1. orthorhombic perovskite-structured LaInO₃(100)/Pb(111) interface: r²SCAN+rVV10 interfacial separation 2.28 Å
2. B-type pentoxide-structured Ta₂O₅(111)/Bi(0001) interface: r²SCAN+rVV10 interfacial separation 2.42 Å
3. monoclinic tungsten trioxide-structured WO₃(1̄01)/Cu(001) interface: r²SCAN+rVV10 interfacial separation 1.48 Å
4. Au(111) on Al-ended LiAlO2(101) (γ-LiAlO2 structure): r²SCAN+rVV10 interfacial separation 1.82 Å
5. Sn(100) on YPO4(100) (zircon structure): r²SCAN+rVV10 interfacial separation 2.45 Å
6. orthorhombic perovskite-structured NaTaO₃(001)/Bi(0001) interface: r²SCAN+rVV10 interfacial separation 2.68 Å
7. Ni(111) on LiGaO2(100) (β-NaFeO2 structure): r²SCAN+rVV10 interfacial separation 1.94 Å
8. matlockite-structured LaOBr(001)/Ti(0001) interface: r²SCAN+rVV10 interfacial separation 2.19 Å